First-principles data

With ωB97X-D3(BJ), we obtain for the gas-phase reaction HfCp2Cl2 + HOSiH2OSiH2OH → Hf(OSiH2OSiH2OH)CpCl2 + CpH (second reactant: a molecular model of a pair of neighbouring silanols; surface modeled: silica) an activation entropy at 298 K and 1 bar (from separated reactants, singlet path) of -211.9 J/(mol K) and a zero-point contribution to the activation enthalpy (from separated reactants, singlet path) of -9.9 kJ/mol. With ωB97X-D3(BJ), we obtain for the gas-phase insertion Pt(CH3)2(cod) + SiF2 → Pt(SiF2CH3)(CH3)(cod) (cod: 1,5-cyclooctadiene) an activation entropy at 298 K and 1 bar (from separated reactants, singlet path) of -183.0 J/(mol K) and a zero-point contribution to the activation enthalpy (from separated reactants, singlet path) of 7.1 kJ/mol. Calculations on the gas-phase reaction HCl + cyclo[OSiH2OSiH2OSiH2] → HOSiH2OSiH2OSiH2Cl (second reactant: a molecular model of a siloxane ring of three Si; surface modeled: silica) with ωB97X-D3(BJ) yield an activation entropy at 298 K and 1 bar (from separated reactants, singlet path) of -133.8 J/(mol K) and a zero-point contribution to the activation enthalpy (from separated reactants, singlet path) of 8.9 kJ/mol. With ωB97X-D3(BJ), we obtain for the exchange reaction SiBr4(g) + Zn(C2H5)2(g) → SiBr3CH2CH3(g) + Zn(C2H5)Br(g) an activation entropy at 298 K and 1 bar (from separated reactants, singlet path) of -183.7 J/(mol K) and a zero-point contribution to the activation enthalpy (from separated reactants, singlet path) of 2.9 kJ/mol.